Calculations on Ce2SbON (space group I-4m2) with r2SCAN yield a mean Bader charge (Ce) of 1.96 e, a mean Bader charge (Sb) of -1.20 e, a mean Bader charge (O) of -1.25 e and a mean Bader charge (N) of -1.48 e. With r²SCAN+rVV10, we obtain for SrAu2SnS4 (space group I222) an energy of formation of -0.80 eV per atom. Calculations on Li2Ga3SbO8 (space group R-3m) with r2SCAN yield a nearest neighbours (Ga–O) of 1.96 Å, a nearest neighbours (Li–O) of 1.98 Å and a nearest neighbours (Sb–O) of 2.00 Å. With r2SCAN, we obtain for Y3VPt12 (space group P4/mmm) a site moments (V) of 1.35 μB. Calculations on LaAgZn2 (space group Fm-3m) with r2SCAN yield a unscreened plasma energy of free electrons of 3.62 eV, a lowest plasmon of 11.94 eV, a plasmonic quality −ε1/ε2 at 633 nm of 0.34, a sunlight absorbed by an opaque piece of 40 %, a daylight through a 10 nm film of 26 % and a mean interband ε2 from 800 to 2500 nm of 36. Calculations on Ho2Zn17 (space group P63/mmc) with r2SCAN yield a states at the Fermi level of 0.23 per eV per atom. With r2SCAN, we obtain for Fe2Rh3 (space group I4/mmm) a wavelength (dip in reflectance) of 570 nm and a reflectance (dip in reflectance) of 58 %. With r2SCAN, we obtain for ordered Sr0.05Ca0.95 (space group P4/mmm) a states at the Fermi level of 1.24 per eV per atom.